{"formula": "InV3O8", "sg": "C2/c", "xc": "r2SCAN+U", "lead of the best altermagnetic order over the best other [meV per magnetic atom]": -8.0}
{"formula": "Ac3Fe2Ge6", "sg": "P-4m2", "xc": "r²SCAN", "energy of formation [eV/atom]": -0.54}
{"formula": "La2WO5", "sg": "P4/nmm, #129", "xc": "r²SCAN", "remark": "the magnetic order is undecided", "largest atomic moment [μB]": 0.36, "magnetisation [T]": 0.00}
{"formula": "Co6Ni5Zn", "sg": "P4/mmm", "case": "double counting: fixed, kelvin: 600", "xc": "PBEsol+DMFT at 600 K with a fixed double counting, paramagnetic", "paramagnet's gap by DMFT [eV]": 0.0, "mass enhancement by DMFT": 2.00, "electronic heat capacity coefficient γ by DMFT, per formula unit [mJ/(mol K²)]": 126.6, "paramagnet's largest lasting local moment along one axis by DMFT [μB]": 0.80, "largest instantaneous local moment along one axis by DMFT [μB]": 1.62}
{"formula": "Ba2GaSi2O7Cl", "sg": "P4bm, #100", "xc": "HSE06", "calculated band gap [eV]": 5.96}
{"formula": "CoPtGa2O6", "sg": "Pna21, #33", "xc": "r2SCAN+U", "calculated least direct gap [eV]": 2.02}
{"formula": "Mn2AlGe (213) surface", "sg": "I4/mmm, #139", "xc": "r²SCAN", "work function [eV]": 4.40}
{"formula": "CsAuI4O12 (010) surface", "sg": "P-1, #2", "xc": "r²SCAN", "surface energy [J/m2]": 0.29}
{"formula": "SrV4N4 (130) surface", "sg": "I4/m, #87", "xc": "r²SCAN", "work function [eV]": 2.96}
{"formula": "ZnGa2S4", "sg": "P-1", "measured": "ZnGa2S4 (phase not stated): density 3.75 g/cm³ (direct experimental density, not x-ray)", "xc": "r²SCAN", "density [g/cm³]": 3.74, "energy above competing phases [meV/atom]": 101, "cohesive energy [eV/atom]": 3.50}
{"formula": "TaCrMnC2P", "sg": "P63mc", "xc": "r²SCAN", "energy of formation [eV/atom]": -0.38}
{"formula": "BaLa2Mn3N6", "sg": "C2, #5", "xc": "r²SCAN", "energy of formation [eV/atom]": -0.99}
{"formula": "FrK2As (111) surface", "sg": "Fm-3m, #225", "xc": "r²SCAN", "surface energy [J/m2]": 0.18}
{"formula": "Zr3Ge", "sg": "P42/n", "xc": "r²SCAN", "energy of formation [eV/atom]": -0.60}
{"formula": "Co2FeSe3", "sg": "R-3c", "xc": "r2SCAN+rVV10", "density [g/cm³]": 6.87, "energy above competing phases [meV/atom]": 90, "cohesive energy [eV/atom]": 4.07, "states at Fermi level [per eV per atom]": 0.39}
{"formula": "ZrVSbO7", "sg": "Cmce", "xc": "r2SCAN+rVV10", "volume [Å³/atom]": 14.0}
{"formula": "SrSb2", "sg": "P21/m, #11", "xc": "r2SCAN+rVV10", "density [g/cm³]": 5.74, "states at Fermi level [per eV per atom]": 0.02}
{"formula": "MoC", "sg": "Amm2, #38", "measured": "MoC (NaCl type, Fm-3m): band gap 0 eV (a metal, no gap)", "xc": "r²SCAN", "calculated band gap [eV]": 0.00}
{"formula": "Cu2Ni3O5", "sg": "C2/m", "xc": "r2SCAN+U", "shear modulus [GPa]": 79, "Young's modulus [GPa]": 208}
{"formula": "Ni2Pd3", "sg": "I4/mmm, #139", "case": "double counting: fixed, bands: r2scan, kelvin: 600", "xc": "r2SCAN+DMFT at 600 K with a fixed double counting, paramagnetic", "paramagnet's largest lasting local moment along one axis by DMFT [μB]": 0.59, "largest instantaneous local moment along one axis by DMFT [μB]": 1.05}
{"formula": "MgTa2N4", "sg": "Cc, #9", "xc": "r²SCAN", "density [g/cm³]": 8.56, "energy above competing phases [meV/atom]": 24, "cohesive energy [eV/atom]": 6.52}
{"formula": "FeScAlCrTe6", "sg": "Cm", "xc": "r2SCAN+rVV10", "volume [Å³/atom]": 29.2}
{"formula": "perovskite SrRhO3", "sg": "Pnma, #62", "xc": "r2SCAN+DMFT at 600 K", "magnetic ions' share of the states at the poorer edge of the gap by DMFT, taken as 0 if there is no gap or a wide band sets it [%]": 0.00}
{"formula": "Hf4PtSi5", "sg": "P42/nmc, #137", "xc": "r²SCAN", "net moment [μB/atom]": 0.00}